gaseous RhOBr⁺, quartet, cation of: bromooxorhodium; ωB97M-V//ωB97X-D3(BJ) (remark: the doublet is spin-contaminated, so the true gap may differ much; a ground state's spin is unsure); electronic spin-state splitting E_doublet − E_quartet: 0.06 eV
gaseous MoCl4(PMe3)2⁻, quartet, anion of: tetrachlorobis(trimethylphosphine)molybdenum; r²SCAN-D4//ωB97X-D3(BJ) (remark: the doublet is spin-contaminated, so the true gap may differ much); electronic spin-state splitting E_doublet − E_quartet: 0.56 eV
gaseous Ru(acac)2⁺, quartet, cation of: bis(acetylacetonato)ruthenium; ωB97M-V//ωB97X-D3(BJ); electronic spin-state splitting E_doublet − E_quartet: 0.45 eV
gaseous ZrBr, name: zirconium monobromide; PBE0-D3(BJ)//ωB97X-D3(BJ) (remark: the doublet is spin-contaminated, so the true gap may differ much; a ground state's spin is unsure); electronic spin-state splitting E_doublet − E_quartet: 0.24 eV